Calculated properties

trigonal ordered W₀.₅Mo₀.₅SeS in P3m1, no. 156 by r2SCAN+rVV10 → vibrational free energy (50 K) 45 meV/atom, vibrational free energy (100 K) 43 meV/atom, vibrational free energy (200 K) 30 meV/atom, vibrational free energy (298 K) 8 meV/atom, vibrational free energy (600 K) -100 meV/atom, vibrational free energy (1000 K) -301 meV/atom
Cs3SbS4 in Pnma by r2SCAN+rVV10 → vibrational free energy (50 K) 24 meV/atom, vibrational free energy (100 K) 16 meV/atom, vibrational free energy (200 K) -14 meV/atom, vibrational free energy (298 K) -54 meV/atom, vibrational free energy (600 K) -221 meV/atom, vibrational free energy (1000 K) -501 meV/atom
rhombohedral La₂H₄S in R-3m, no. 166 by r²SCAN → vibrational free energy (50 K) 105 meV/atom, vibrational free energy (100 K) 104 meV/atom, vibrational free energy (200 K) 95 meV/atom, vibrational free energy (298 K) 80 meV/atom, vibrational free energy (600 K) 8 meV/atom, vibrational free energy (1000 K) -138 meV/atom
trigonal MnCr₂O₈ in P-3, no. 147 by r2SCAN+U+rVV10 → vibrational free energy (50 K) 81 meV/atom, vibrational free energy (100 K) 80 meV/atom, vibrational free energy (200 K) 72 meV/atom, vibrational free energy (298 K) 57 meV/atom, vibrational free energy (600 K) -22 meV/atom, vibrational free energy (1000 K) -179 meV/atom
triclinic ordered Hf₀.₈₇₅Ti₀.₁₂₅O₂ in P-1, no. 2 by r²SCAN → vibrational free energy (50 K) 69 meV/atom, vibrational free energy (100 K) 68 meV/atom, vibrational free energy (200 K) 59 meV/atom, vibrational free energy (298 K) 44 meV/atom, vibrational free energy (600 K) -39 meV/atom, vibrational free energy (1000 K) -204 meV/atom
cubic Cs₂PoI₆ in Fm-3m, no. 225 by r2SCAN+rVV10 → vibrational free energy (50 K) 7 meV/atom, vibrational free energy (100 K) -7 meV/atom, vibrational free energy (200 K) -51 meV/atom, vibrational free energy (298 K) -107 meV/atom, vibrational free energy (600 K) -325 meV/atom, vibrational free energy (1000 K) -673 meV/atom
orthorhombic Mg₅In₂ in Ibam, no. 72 by r²SCAN → vibrational free energy (50 K) 28 meV/atom, vibrational free energy (100 K) 23 meV/atom, vibrational free energy (200 K) 2 meV/atom, vibrational free energy (298 K) -31 meV/atom, vibrational free energy (600 K) -173 meV/atom, vibrational free energy (1000 K) -421 meV/atom
orthorhombic Al₄SnS₇ in Pmn2₁, no. 31 by r²SCAN → vibrational free energy (50 K) 48 meV/atom, vibrational free energy (100 K) 46 meV/atom, vibrational free energy (200 K) 32 meV/atom, vibrational free energy (298 K) 9 meV/atom, vibrational free energy (600 K) -101 meV/atom, vibrational free energy (1000 K) -304 meV/atom
Zn2SnGeN4 in I-4 by r²SCAN → vibrational free energy (50 K) 72 meV/atom, vibrational free energy (100 K) 70 meV/atom, vibrational free energy (200 K) 61 meV/atom, vibrational free energy (298 K) 46 meV/atom, vibrational free energy (600 K) -37 meV/atom, vibrational free energy (1000 K) -202 meV/atom
Fe2MnSi in Fm-3m by r²SCAN → vibrational free energy (50 K) 50 meV/atom, vibrational free energy (100 K) 49 meV/atom, vibrational free energy (200 K) 40 meV/atom, vibrational free energy (298 K) 22 meV/atom, vibrational free energy (600 K) -73 meV/atom, vibrational free energy (1000 K) -257 meV/atom
CaPdVO5 in P-1 by r²SCAN → vibrational free energy (50 K) 68 meV/atom, vibrational free energy (100 K) 66 meV/atom, vibrational free energy (200 K) 56 meV/atom, vibrational free energy (298 K) 39 meV/atom, vibrational free energy (600 K) -50 meV/atom, vibrational free energy (1000 K) -223 meV/atom
langasite-type Sr₃Fe₃SbSi₂O₁₄ by r2SCAN+U → vibrational free energy (50 K) 72 meV/atom, vibrational free energy (100 K) 70 meV/atom, vibrational free energy (200 K) 60 meV/atom, vibrational free energy (298 K) 42 meV/atom, vibrational free energy (600 K) -46 meV/atom, vibrational free energy (1000 K) -218 meV/atom
monoclinic ordered SnSe₀.₅S₀.₅ in P2₁/m, no. 11 by r2SCAN+rVV10 → vibrational free energy (50 K) 22 meV/atom, vibrational free energy (100 K) 16 meV/atom, vibrational free energy (200 K) -11 meV/atom, vibrational free energy (298 K) -49 meV/atom, vibrational free energy (600 K) -209 meV/atom, vibrational free energy (1000 K) -481 meV/atom
Rb3KTl4Cl8 in R-3m by r2SCAN+rVV10 → vibrational free energy (50 K) 14 meV/atom, vibrational free energy (100 K) 4 meV/atom, vibrational free energy (200 K) -31 meV/atom, vibrational free energy (298 K) -78 meV/atom, vibrational free energy (600 K) -266 meV/atom, vibrational free energy (1000 K) -575 meV/atom
tetragonal CuGa₃As₂Te₂ in P-4m2, no. 115 by r2SCAN+rVV10 → vibrational free energy (50 K) 29 meV/atom, vibrational free energy (100 K) 24 meV/atom, vibrational free energy (200 K) 3 meV/atom, vibrational free energy (298 K) -29 meV/atom, vibrational free energy (600 K) -171 meV/atom, vibrational free energy (1000 K) -418 meV/atom
CoFeGe2O6 in C2/c by r2SCAN+U → vibrational free energy (50 K) 71 meV/atom, vibrational free energy (100 K) 70 meV/atom, vibrational free energy (200 K) 61 meV/atom, vibrational free energy (298 K) 46 meV/atom, vibrational free energy (600 K) -36 meV/atom, vibrational free energy (1000 K) -200 meV/atom